bilayer of SnSSe (S-Sn-Se from the bottom) on GaSe midway between AbbA BaC and AbbA CbA stacking, stacking listed bottom to top, anions in uppercase, layers strained to a common in-plane lattice constant by HSE06-D3(BJ) on r2SCAN+rVV10 geometries (remark: not checked against measurements; sensitive to the layer spacing, which this method didn't relax) → relative stacking energy (AbbA BaC set to zero) 20.58 meV per unit cell
AbbA AcB-stacked ZrSSe/GaSe heterobilayer with ZrSSe on top, ordered Se-Zr-S from the bottom, stacking listed bottom to top, anions in uppercase, layers strained to a common in-plane lattice constant by optB86b-vdW (remark: not checked against measurements; sensitive to the choice of valence shells) → relative stacking energy (AbbA BaC set to zero) 62.94 meV per unit cell, interlayer distance between facing atomic planes 3.718 Å